Simulation summary

| Compound | Case | Functional | Remark | Stiffness coefficient C44 [GPa] | Stiffness coefficient C55 [GPa] | Stiffness coefficient C66 [GPa] |
|---|---|---|---|---|---|---|
| polar Pca2₁ phase of Hf0.5Zr0.5O2 with 6.25 cat.% Pr and compensating vacancies on 1.56% of O sites | σ = 0, Hf15Zr15Pr2O63 SQS (one configuration), monodomain, direction 1 = longest axis, direction 3 = +P defined from the fluorite structure | PBEsol | not checked against measurements | 81 | 76 | 109 |